Calculated properties

When ZnLa<sub>2</sub>PbO<sub>6</sub> (space group R-3) is calculated with HSE06, the calculated E<sub>g</sub> (direct) is 3.034 eV and the median photon energy of the optical transitions is 9.274 eV.

When ordered CuInS<sub>1.5</sub>Te<sub>0.5</sub> (space group C2) is calculated with PBEsol (remark: doubtful: the gap is so narrow that the bands may be crossed or inverted), the calculated E<sub>g</sub> (direct) is 0.057 eV.

When Rb<sub>2</sub>AuBr<sub>7</sub> (space group I4/mmm) is calculated with GW (G₀W₀@PBE), the calculated E<sub>g</sub> (direct) is 2.862 eV.

When RbKMg<sub>2</sub>BiSb (space group Aem2) is calculated with M05-2X, the calculated E<sub>g</sub> (direct) is 3.135 eV.